Simulation summary

Within HSE06 + SOC, CsCl-type ZnZr is found to have a S (undoped, 300 K) of 35 μV/K, a S (undoped, 600 K) of 34 μV/K and a S (undoped, 900 K) of 21 μV/K.

HfZrTiNi3PdAs4 in Pm was studied in r²SCAN + SOC (remark: The undoped crystal's own electrons and holes change the coefficient by 10 μV/K or more up to 10²⁰ per cm³ at 300 K, up to 10²¹ at 600 K and up to 10²¹ at 900 K, and the second set's often at heavier doping and lower temperature too. Those values, of which some even have their sign reversed, hang on the overlap, and on giving electrons and holes the same relaxation time. r2SCAN can close a real gap. HSE06 gives these bands no gap), where its undoped Seebeck coefficient along the third-best conducting direction at 300 K equals -14 μV/K, its undoped Seebeck coefficient along the third-best conducting direction at 600 K equals -54 μV/K and its undoped Seebeck coefficient along the third-best conducting direction at 900 K equals -85 μV/K.

Within r²SCAN + SOC, monoclinic Pt$_3$Si (remark: The undoped crystal's own electrons and holes change the coefficient by 10 μV/K or more up to 10²¹ per cm³ at 300 K, up to 10²¹ at 600 K and up to 10²¹ at 900 K, and the second set's often at heavier doping and lower temperature too. Those values hang on the overlap, and on giving electrons and holes the same relaxation time) is found to have an intrinsic Seebeck coefficient along the direction of highest electrical conductivity at 300 K of 0 μV/K, an intrinsic Seebeck coefficient along the direction of highest electrical conductivity at 600 K of 0 μV/K, an intrinsic Seebeck coefficient along the direction of highest electrical conductivity at 900 K of -7 μV/K, an undoped Seebeck coefficient along the second-best conducting direction at 300 K of 10 μV/K, an undoped Seebeck coefficient along the second-best conducting direction at 600 K of 18 μV/K and an undoped Seebeck coefficient along the second-best conducting direction at 900 K of 17 μV/K.

palladium diphosphide in C2/c, no. 15 was studied in r²SCAN + SOC (remark: The undoped crystal's own electrons and holes change the coefficient by 10 μV/K or more up to 10¹⁸ per cm³ at 600 K and up to 10¹⁹ at 900 K, and the second set's often at heavier doping and lower temperature too. Those values, of which some even have their sign reversed, hang on the gap, and on giving electrons and holes the same relaxation time. r2SCAN usually makes a gap too narrow. HSE06 gives these bands a gap of 0.99 eV), where its undoped Seebeck coefficient along the third-best conducting direction at 300 K equals 536 μV/K, its undoped Seebeck coefficient along the third-best conducting direction at 600 K equals 139 μV/K and its undoped Seebeck coefficient along the third-best conducting direction at 900 K equals 17 μV/K.

t-selenium was studied in r²SCAN + SOC (remark: The undoped crystal's own electrons and holes change the coefficient by 10 μV/K or more up to 10¹⁸ per cm³ at 900 K, and the second set's often at heavier doping and lower temperature too. Those values hang on the gap, and on giving electrons and holes the same relaxation time. r2SCAN usually makes a gap too narrow. HSE06 gives these bands a gap of 1.54 eV), where its S (undoped, 600 K) equals -155 μV/K and its S (undoped, 900 K) equals -25 μV/K.

ε-indium monoselenide in P$\bar{6}$m2, no. 187 was studied in HSE06 + SOC, where its S (undoped, 600 K) equals -414 μV/K and its S (undoped, 900 K) equals -295 μV/K.

BiZnBa$_2$P in P2$_1$/m, no. 11 was studied in r²SCAN + SOC (remark: The undoped crystal's own electrons and holes change the coefficient by 10 μV/K or more up to 10¹⁸ per cm³ at 600 K and up to 10¹⁹ at 900 K, and the second set's often at heavier doping and lower temperature too. Those values hang on the gap, and on giving electrons and holes the same relaxation time. r2SCAN usually makes a gap too narrow. HSE06 gives these bands a gap of 0.64 eV), where its intrinsic Seebeck coefficient along the direction of highest electrical conductivity at 300 K equals 564 μV/K, its intrinsic Seebeck coefficient along the direction of highest electrical conductivity at 600 K equals 285 μV/K, its intrinsic Seebeck coefficient along the direction of highest electrical conductivity at 900 K equals 188 μV/K, its undoped Seebeck coefficient along the second-best conducting direction at 300 K equals -192 μV/K, its undoped Seebeck coefficient along the second-best conducting direction at 600 K equals -101 μV/K and its undoped Seebeck coefficient along the second-best conducting direction at 900 K equals -66 μV/K.

Within HSE06 + SOC, BaCa2Sb2 in P-3m1 is found to have a S (undoped, 900 K) of -555 μV/K.